First-principles data

Within r2SCAN+rVV10, the ligand transfer F* + TiCl4 → Cl* + TiFCl3, which hands Cl to a top Ga atom (originally bonded to 3 F and 2 O; already with 1 Cl in place of as many F) on surface-fluorinated β-Ga$_2$O$_3$(010), 11.6 F nm⁻² (1.37 nm² supercell) (remark: the surface is metastable, as it has a lower form) is found to have a Cl-Ga distance at the transition state (a bond that the reaction forms) of 2.32 Å, a Ti-F distance at the transition state (a bond that the reaction forms) of 1.90 Å, a Ti-Cl distance at the transition state (a bond that the reaction breaks) of 3.00 Å, a F-Ga distance at the transition state (a bond that the reaction breaks) of 1.97 Å and a lower bound on the transition state's imaginary frequency of 54 cm-1.